Simulation summary

Formula; Case; Method; Remark; Result
(Ga_Mg)_2(V_Mg)_1 in rock-salt MgO, 16-f.u. cell; lowest-energy arrangement found, stress-free, space group I4/mmm, pseudocubic axes with a ≤ b ≤ c, single domain at 0 K, clamped strain; r²SCAN+rVV10 with PBEsol's Born charges and ε∞; "not checked against measurements; r2SCAN+rVV10 misses the rise in permittivity seen in real (Be,Mg)O films"; "permittivity between fields of ±1 MV/cm (along c) 13.7; polarization induced by 1 MV/cm (along c) 1.13 μC/cm²; energy density stored at 1 MV/cm (along c) 0.56 J/cm³"
Ruddlesden-Popper Sr4Ti3O10 with 2 Zr for Ti in 2 formula units; lowest arrangement found, stress-free, space group P21/c, the ideal Ruddlesden-Popper cell's axes a ≤ b, single domain at 0 K and fixed strain; r²SCAN+rVV10 with PBEsol's Born charges and ε∞; "this method missed its lab check; the Ruddlesden-Popper cell can't hold tilts that may lower it"; "permittivity between fields of ±1 MV/cm (along b) 149; polarization induced by 1 MV/cm (along b) 13.06 μC/cm²; energy density stored at 1 MV/cm (along b) 3.86 J/cm³"
anatase TiO2 supercell of 16 formula units with 1 Ga and 1 V substituting for Ti; minimum-energy configuration among those examined, no residual stress, sp. gr. P1, anatase parent-cell axes (a ≤ b), monodomain at constant strain and 0 K; LDA; "the same calculation in r2SCAN+rVV10 missed its lab check; seems to include a switch that may be irreversible; the cell is polar, so this may be a frozen ferroelectric's response"; "permittivity between fields of ±1 MV/cm (along a) 84.8; polarization induced by 1 MV/cm (along a, in the stiffer sense) 4.46 μC/cm²; energy density stored at 1 MV/cm (along a, in the stiffer sense) 2.18 J/cm³; polarization induced by 1 MV/cm (along a, in the softer sense) 10.39 μC/cm²; energy density stored at 1 MV/cm (along a, in the softer sense) 2.66 J/cm³"